Ca$_2$SiO$_4$ [#11]; DFT-PBEsol; energy of formation -3.10 eV/atom; vs experiment: Ca2SiO4 (monoclinic, P21/c): formation enthalpy -2308 kJ/mol
NbMoSnC [#164]; r2SCAN+SOC (remark: doubtful: it includes the strain energy of another functional's geometry); energy of formation -0.25 eV/atom
CuMoO$_4$ [#125]; LAK (remark: doubtful: it includes the strain energy of another functional's geometry); energy of formation -1.59 eV/atom; vs experiment: CuMoO4 (P-1): formation enthalpy -225 kcal/mol (298 K)
MgCd5Se2Te4 [P3m1]; DFT-HSE06; energy of formation -0.70 eV/atom
TiMnGaC [#187]; DFT-PBEsol; energy of formation -0.52 eV/atom
Sn$_3$Pt$_2$Se$_{10}$ [#164]; rev-vdW-DF2; energy of formation -0.35 eV/atom
Fe$_4$CoNi$_{15}$ [#123]; optPBE-vdW (remark: doubtful: it includes the strain energy of another functional's geometry); energy of formation -0.04 eV/atom
MgZnPb [P63/mmc]; DFT (LDA); energy of formation 0.05 eV/atom
In$_2$Al$_4$As$_5$Sb [#156]; DFT-HSE06 (remark: doubtful: it includes the strain energy of another functional's geometry); energy of formation -0.47 eV/atom
VCo$_4$Ga$_3$ [#63]; PET-OMat-S (machine-learned potential); energy of formation -0.27 eV/atom
PdPbS [#29]; WC (remark: doubtful: it includes the strain energy of another functional's geometry); energy of formation -0.38 eV/atom
Ag$_2$UO$_4$ [#65]; MS-PBEl; energy of formation -1.58 eV/atom